First-principles data

HSE06 on r²SCAN+rVV10 geometries run on free-standing HfO2 slab (parent phase: monoclinic P21/c, orientation: (110), cation layers: 8), at -1.5% biaxial strain, bare (remark: not checked against measurements) finished: surface energy σ (mean of both faces, relative to the equally strained crystal) = 1.6 J m⁻², relative energy (unstrained monoclinic P21/c bulk taken as zero) = 474.9 meV per cation, total energy of the uncleaved crystal at matching strain relative to that of undeformed monoclinic bulk (space group P21/c) = 25.3 meV per cation, unsigned vacuum potential jump ΔV_vac between opposite faces = 0.00 eV
one-shot HSE06 on r²SCAN+rVV10 orbitals and geometries run on free-standing Hf0.5Zr0.5O2 slab (parent phase: monoclinic P21/c, orientation: (010), cation layers: 6), Hf and Zr in alternate planes, with 1 × (3 O replaced by 2 N) on each face per 27 Å² cell (remark: not checked against measurements) finished: surface energy σ (mean of both faces, relative to the crystal and free NH3 and H2O at 0 K) = 4.7 J m⁻², E_rel w.r.t. bulk monoclinic P21/c, NH3(g) and H2O(g) at 0 K = 1299.0 meV per cation, substitution energy relative to the bare film per 3 O replaced with 2 N, with NH3 as reactant and H2O as product (negative if favourable) = 5.547 eV, Δ(E_vac − E_VBM) relative to the bare film (bulk VBM, mean of the two faces) = -1.00 eV
r²SCAN+rVV10 run on free-standing ZrO2 slab (parent phase: tetragonal P42/nmc, orientation: (101), cation layers: 2), indexed on a 3.6 × 3.6 × 5.2 Å cell, bare (remark: not checked against measurements) finished: surface energy σ (mean of both faces) = 1.4 J m⁻², total energy relative to the bulk m-phase (P21/c) = 1049.6 meV per cation, ΔE_bulk of the parent phase relative to the m-phase (P21/c) = 60.9 meV per cation, unsigned vacuum potential jump ΔV_vac between opposite faces = 0.00 eV
LDA on r²SCAN+rVV10 geometries run on unsupported (01-12) slab of corundum-type α-Ga2O3 (space group R-3c) containing 10 cation layers, indexed on a 5.0 × 5.0 × 13.4 Å cell, bare (remark: not checked against measurements) finished: surface energy σ (mean of both faces) = 1.6 J m⁻², energy relative to the bulk β (C2/m) phase = 258.9 meV per cation, energy of the crystal that it was cut from relative to the bulk β (C2/m) phase = -6.1 meV per cation, unsigned vacuum potential jump ΔV_vac between opposite faces = 0.00 eV
RPBE//rev-vdW-DF2 run on diplatinum silicide (No. 139), (211) face, outer planes as cut: Pt/Si/Pt/Pt at depths of 0.0/0.4/0.8/1.7 Å, axes: 4.0 × 4.0 × 6.0 Å (remark: not checked against measurements) finished: surface energy σ = 1.5 J m⁻²